Calculated properties

InGe (P4/mmm); rSCAN; density of states within about 0.4 eV of the Fermi level 0.456 states/eV per atom
VIr3 (Pm-3m), Ti substituting for Ir, 1 in 24; HSE12s; density of states within about 0.4 eV of the Fermi level 0.391 states/eV per atom
CrMn3S6 (No. 148); GGA-PBEsol; density of states within about 0.4 eV of the Fermi level 0.575 states/eV per atom; spin polarisation near the Fermi level -15.08 %; largest spin moment on one atom 2.324 μB
Ba2Ag4Bi3Sb (P-4m2); GGA-PBEsol; density of states within about 0.4 eV of the Fermi level 0.364 states/eV per atom
Ba2Bi5Ga (No. 107), substitutional In on the Ga site (InGa), substitution level 1/4; r2SCAN meta-GGA (remark: doubtful); density of states within about 0.4 eV of the Fermi level 0.442 states/eV per atom
N6Sc5Zr (No. 12); r2SCAN meta-GGA; density of states within about 0.4 eV of the Fermi level 0.126 states/eV per atom; shear modulus (Hill average) 172.7 GPa; Young's modulus (Hill average) 411.2 GPa; Poisson's ratio (Hill average) 0.191; longitudinal speed of sound in a polycrystal 9.675 km/s; transverse speed of sound in a polycrystal 5.981 km/s
La2Rh4Ge3Si (P-4m2); HSE06 hybrid DFT; density of states within about 0.4 eV of the Fermi level 0.462 states/eV per atom
NbO6Pb2Zr (No. 160); DFT-LDA; density of states within about 0.4 eV of the Fermi level 0.373 states/eV per atom